DFT results

PBEsol ΔSCF on r²SCAN geometries run on beta-silicon nitride, H at an interstitial site next to Si-site P, charge 0, atom: P with 3 N at 1.73 to 1.79 Å, part of the defect (remark: such values missed their lab check, which had only other elements) finished: core-level P 2p binding-energy shift (relative to P on Si's site at charge +1) = -2.55 eV
DFT-HSE06 run on alpha-quartz silicon dioxide (No. 154), Pt at an interstitial site, net magnetization 0 μB (q = +2), 1 μB (q = +1) (remark: such values missed their lab check) finished: emission width at 0 K (electron capture at charge +2) = 0.64 eV
DFT (LDA) run on tetragonal (P42/nmc) Hf0.5Zr0.5O2 with S on 6.25% of the anion sites, fully relaxed Hf16Zr16O60S4 supercell, one special quasi-random structure (remark: not checked against measurements; the tetragonal cell is distorted, and is tetragonal only on average) finished: mean optical permittivity = 5.80
transition-state theory on HSE06-D3(BJ)//r²SCAN+rVV10 run on a-Al2O3 (7.2 OH/nm²), reaction O-H* + HfCl4 → O-HfCl3* + HCl at a full inhibitor layer of ethanol (bound by EtOH + OH* → C2H5O* + H2O; 5.4 per nm²), less one molecule per cell,, A = 1.11 nm², P = 10 Pa (remark: not checked against measurements; one patch of a glass that a learned potential made; the slab has a lower form; with estimated vibrations) finished: log10 of the net rate per site in s⁻¹, ignoring competing reactions (150 °C) = 2.2, log10 of the net rate per site in s⁻¹, ignoring competing reactions (250 °C) = 3.9, log10 of the net rate per site in s⁻¹, ignoring competing reactions (350 °C) = 4.0
rev-vdW-DF2 run on reaction MoO2(CH3)Cl* + H* → MoO2Cl* + CH4* on the Mo(321) surface (remark: this method puts whole depositions too far uphill) finished: reaction energy (each species adsorbed separately) = 0.25 eV
DFT-r2SCAN run on polar orthorhombic ZrO2 (space group Pca2_1) with 12.5% of the cations replaced by Al and 12.5% by Ta, fully relaxed (zero stress), one Zr24Al4Ta4O64 SQS realization, single ferroelectric domain, Voigt axes 1 ∥ long lattice vector and 3 ∥ P counted from fluorite (remark: not checked against measurements; uncertain, as one strain is very soft) finished: piezoelectric constant d33 = -4.2 pm/V, piezoelectric constant d31 = -21.3 pm/V, piezoelectric constant d32 = -1.1 pm/V, piezoelectric constant d15 = -20.6 pm/V, piezoelectric constant d24 = 6.5 pm/V
r²SCAN+rVV10//rev-vdW-DF2 run on dissociation step *Ru(PF3)5 → *Ru(PF3)4 + *PF3 on O/Ru(0001) with 7.5 O atoms per nm² already on the surface, A = 1.59 nm² (remark: the same calculation in rev-vdW-DF2 missed its lab check on clean surfaces' barriers; an adsorbed state may be short-lived) finished: reverse activation barrier from the separately adsorbed products = 2.78 eV
r²SCAN+rVV10 run on InMe3 adsorbed on Si(100)-(2×1), with one H on each dimer atom, molecular adsorption, coverage 0.85 nm⁻² (remark: not checked against measurements; at best metastable, as a reacted form is lower in r2SCAN+rVV10) finished: adsorption energy (negative if bound) = -0.50 eV
DFT-r2SCAN run on InGaZnO4 (P2/m), F on O's site next to N on O's site, Ga and Zn ordered in rows, charge 0, on the O site with 2 Ga at 1.88 to 2.15 Å and 2 Zn at 1.97 Å and the O site with 2 Ga at 1.89 to 1.90 Å and 2 Zn at 1.99 to 2.34 Å (remark: such values missed their lab check) finished: initial-state O 1s binding-energy shift from the perfect crystal (one atom 3.9 Å from the defect's centre) = 0.05 eV, initial-state O 1s binding-energy shift from the perfect crystal (one atom 4.1 Å from the defect's centre) = 0.17 eV
transition-state theory on optB88-vdW//r²SCAN+rVV10 run on a-HfO2 (6.7 OH/nm²), reaction [C2H5O]* + HfI4 → I* + [C2H5O]HfI3 at a full inhibitor layer of ethanol (bound by EtOH + OH* → C2H5O* + H2O; 5.9 per nm²), less one molecule per cell,, A = 1.19 nm², P = 10 Pa (remark: not checked against measurements; in the adsorbed product the ligand only bridges to the surface; one patch of a glass that a learned potential made; with estimated vibrations) finished: Arrhenius activation energy of desorption of the gaseous product (250 °C) = 1.01 eV, log10 of the rate constant of desorption of the gaseous product in s⁻¹ (250 °C) = 10.4
HSE06 on r²SCAN geometries run on amorphous GaZnO_x (Ga/Zn = 5/1), O atom (bonded to 3 Ga at 1.82 to 1.95 Å) (the higher in coupling of 2 such), pristine, quenched model 1 (remark: such values missed their lab check; a learned potential made the glass) finished: quadrupole coupling C_Q of ¹⁷O = 6.04 MHz
r²SCAN+rVV10 run on bare iridium(111), MoOCl4 adsorbed, supercell area of 1.02 nm² (remark: a lower, reacted state exists; the adsorbed molecule has a nearly broken bond) finished: change in the cell's dipole moment on adsorption (positive if its positive end points outward) = -0.13 e Å, change in work function on adsorption = 0.22 eV, zero-point correction to the adsorption energy = 0.02 eV, harmonic entropy of adsorption (250 °C, 1 bar) = -193 J/(mol K)
DFT-HSE06 run on wurtzite Ga0.75Sc0.25N with Al on 25% of the cation sites, stress-free, one quasi-random Ga24Sc12Al12N48 cell (remark: the same calculation in r2SCAN+rVV10 missed its lab check) finished: optical permittivity perpendicular to c = 5.06, optical permittivity along c = 5.22
PBEsol on HSE06 geometries run on HfO2/SiO2 on Si(001), O vacancy (charge 0; 1.3 Å into the amorphous SiO2 from the Si/SiO2 interface at the channel's lower face; nearest its centre are Si at 1.5 Å, Si at 1.5 Å and O at 2.5 Å) in a stack (remark: atoms' shifts narrowly missed their lab check; one small model of the interface) finished: initial-state O 1s binding-energy shift caused by the defect (one atom 4.0 Å from the defect's centre) = -0.02 eV, initial-state Si 2p binding-energy shift caused by the defect (mean over 2 atoms 4.1 Å from the defect's centre) = -0.04 eV
rev-vdW-DF2 run on chd adsorbed on Ru/Si-terminated CsCl-type RuSi(110), chd: 1,3-cyclohexadiene (remark: this method missed its lab check) finished: adsorption energy (negative if bound) = -1.53 eV, formation energy (against CH4(g) and H2(g)) = 5.02 eV
transition-state theory on optB88-vdW//r²SCAN+rVV10 run on bare W(110), reaction imidazole → N2C3H3* + H* (by N-H scission), 1.13 nm² cell, gas at 10 Pa (remark: r2SCAN+rVV10 missed its lab check on sticking probabilities; assumes that the H is carried off; with estimated vibrations) finished: log10 of the net rate per site in s⁻¹, ignoring competing reactions (150 °C) = 1.4, log10 of the net rate per site in s⁻¹, ignoring competing reactions (250 °C) = 3.7, log10 of the net rate per site in s⁻¹, ignoring competing reactions (350 °C) = 4.4, log10 of the net rate per site in s⁻¹, ignoring competing reactions (450 °C) = 4.4
B2GP-PLYP-D3(BJ)//ωB97X-D3(BJ) run on gaseous SiH2(NsBu2), name: (di-sec-butylamido)dihydridosilicon (remark: not checked against measurements) finished: vertical ionization energy = 6.57 eV, adiabatic ionization energy = 5.86 eV, vertical electron affinity = 0.24 eV, adiabatic electron affinity = 1.04 eV, anion vertical detachment energy = 1.82 eV
r²SCAN+rVV10 run on clean Si(001)-(2×1), reaction SiH4(g) → SiH3* + H* (dissociative adsorption) at neighbouring atoms of two dimers in one row (bare Ge and bare Ge), surface supercell of 2.36 nm² (remark: not checked against measurements) finished: adsorption energy before reaction (negative if bound) = -0.36 eV
DFT-r2SCAN run on gallium(III) nitride (No. 186), ordered substitutional alloy with In occupying 1/2 of the Ga sites, B4 parent lattice, cell formula GaInN2, cell symmetry P3m1, total charge 0, complete (0001) planes of In, [0001] tensile test under uniaxial stress conditions finished: distance between the In-N neighbours that the load stretches most (at 0% tensile strain) = 2.176 Å, distance between the In-N neighbours that the load stretches most (at 1% tensile strain) = 2.186 Å, distance between the In-N neighbours that the load stretches most (at 2.5% tensile strain) = 2.203 Å, distance between the In-N neighbours that the load stretches most (at 5% tensile strain) = 2.240 Å, distance between the In-N neighbours that the load stretches most (at 7.5% tensile strain) = 2.286 Å, distance between the In-N neighbours that the load stretches most (at 10% tensile strain) = 2.343 Å
scalar-relativistic r²SCAN run on free pair of neutral calcium and lead atoms, different orbitals for different spins, lowest state found finished: net number of unpaired spins (2.2 Å apart) = 2
RPBE//rev-vdW-DF2 run on the reaction SiHOH* → OH* + SiH* on Si-terminated tetragonal WSi2(112) (remark: not checked against measurements) finished: reaction energy (each species adsorbed separately) = -0.33 eV
RPBE//rev-vdW-DF2 run on *Al(CH3)3I → *Al(CH3)3 + *I on Al3Ta(110) (Al-terminated) (remark: only an estimate, as no saddle converged) finished: activation barrier from the adsorbed reactant = 0.16 eV
ωB97M(2)//PBE0-D3(BJ) run on gas-phase reaction SiHMe3 + HF → SiHMe2F + CH4 (remark: not checked against measurements; the barrier from the reactants' complex may be much higher) finished: activation enthalpy at 298 K (one step, from separated reactants) = 152.1 kJ/mol
binary-encounter-Bethe (BEB) theory on Hartree-Fock orbitals with an ωB97M-V threshold run on gaseous RuMe, name: methylruthenium (remark: not checked against measurements; Hartree-Fock's electronic state may differ from DFT's) finished: peak total electron-impact ionization cross section = 9.58 Å², electron energy at the peak of the ionization cross section = 69 eV